| crystal | space group | system | method | remark | highest optical phonon frequency at Γ [cm^-1] |
|---|---|---|---|---|---|
| monoclinic ordered Ta0.25Nb0.75P | C2 | -1.5% biaxial strain in the (001) plane | PBEsol | without LO-TO splitting | 433 |